First-principles data

Compound; Symmetry; Case; Functional; Largest shift of a host atom [Å]
diamond cubic Si; No. 227; neutral Hᵢ, 32-atom cell; PBE; 0.436
tetragonal Ni; No. 139; neutral Hᵢ, under +1.5% of biaxial strain in the (001) plane, 27-atom cell; PBE; 0.039